Computed values

Formula	Symmetry	System	Theory	Result
rhombohedral AlLa5O9	R3	-	PBE	calculated smallest direct gap 3.919 eV
alpha-silicon nitride	P31c	(0001) biaxial strain, ε = -1%	PBE	energy relative to the unstrained cell 3.184 meV/atom; mean in-plane stress, positive in tension -4.758 GPa
Cs3AgO	P63/mmc	-3% biaxial strain in the (10-10) plane, other dimensions held	LDA	energy relative to the unstrained cell 7.687 meV/atom; mean in-plane stress, positive in tension -1.270 GPa
monoclinic SnZrMg4O8	P2/m	(001) in-plane biaxial strain of +4.5%, no out-of-plane cell relaxation	HSE06@PBE	calculated smallest direct gap 4.512 eV